Simulation summary

According to r²SCAN, scandium tribromide in R-3c has a formation energy of -1.88 eV/atom. As measured, ScBr3 (R-3) has a formation enthalpy of -743.1 kJ/mol, or -1.925 eV/atom (298 K). According to r2SCAN+rVV10, MgZnSe2 in Pmc21 has a formation energy of -1.13 eV/atom. According to r2SCAN+rVV10, ordered Mg0.5Cd0.5HfN2 in R3m has a formation energy of -1.30 eV/atom. According to revTPSS, In1 Ru4 Sc3 in Im-3m has a formation energy of -0.40 eV/atom. According to r²SCAN, Cu1 Rh1 Te2 in P-3m1 has a formation energy of -0.24 eV/atom. According to r²SCAN, γ-tellurium dioxide has a formation energy of -1.06 eV/atom. Measurements on TeO2 (P41212) find a formation enthalpy of -77.69 kcal/mol (298 K). At the r2SCAN+rVV10 level, Ni2TeS3 in P21 shows a formation energy of -0.32 eV/atom. According to r2SCAN+rVV10, barite (barium sulfate) has a formation energy of -2.51 eV/atom. In the lab, it shows a formation enthalpy of -1473.2 kJ/mol (298 K). At the r²SCAN level, Hf1 O6 Si2 in C2/c shows a formation energy of -3.26 eV/atom. At the HSE level, ZnBe2N2 in R-3m shows a formation energy of -0.61 eV/atom. According to r²SCAN, O4 Sb1 Sc1 in P2/c has a formation energy of -2.56 eV/atom. At the r2SCAN+rVV10 level, half-Heusler HfCoBi in F-43m shows a formation energy of -0.34 eV/atom.